Simulation summary

1. SnGeSbGaTe5 (P3m1): r2SCAN+rVV10 (remark: doubtful: it includes the strain energy of another functional's geometry) energy of mixing ΔE_mix (reference states: Ge2SbGaTe5 and Sn2SbGaTe5, both in space group P3m1) 4.474 meV/atom
2. Ga-I, (100) slab, film thickness 6.8 Å: DFT (PBEsol) surface energy per unit area 0.64 J/m2 [experiment: Ga (Cmce): mean surface energy = 0.77 J/m² (293 K)]
3. bcc Rb, Sr on a lattice site, 1 in every 32 substituted: DFT (r2SCAN) unit-cell parameter a 5.709 Å, mean distance between the dopant and its 8 nearest neighbours 4.837 Å, change in average atomic volume -1.852 %
4. InGa2BP4 (P3m1), Cd substituting for In, 1 in 4: DFT (PBE) unit-cell parameter a 3.758 Å, c-axis lattice parameter 12.83 Å, mean distance between the dopant and its 4 nearest neighbours 2.492 Å, change in average atomic volume -0.899 %
5. Zr2TiSSe5 (No. 8), two-dimensional structure, 1 layer thick: DFT (LDA) DOS near EF (about ±0.2 eV) 0.138 states/eV per atom
6. tantalum niobium nitride TaNb2N3 (No. 8): DFT (PBEsol) unit-cell parameter a 7.651 Å, length of lattice vector b 2.931 Å, c-axis lattice parameter 5.828 Å
7. zirconium tin platinum sulfide Zr2SnPtS8 (No. 12), two-dimensional structure, 1 layer thick: optB88-vdW ionization energy 6.56 eV
8. ZrWC2 (P-6m2), (11-20) surface, 7.6 Å film: DFT (PBE) vacuum work function 3.42 eV